Calculated properties

## SnZn4NaAs2 (R-3m)
r2SCAN meta-GGA results
net magnetization: 0.00 μB/atom

## KNb2O5 (I41/amd)
DFT (PBEsol) results
net magnetization: 0.00 μB/atom

## Ti2ScNaO6 (Pmc21)
HSE06 hybrid DFT results
net magnetization: 0.00 μB/atom

## Na3BaSrN (P21/m)
r2SCAN meta-GGA results
net magnetization: 0.00 μB/atom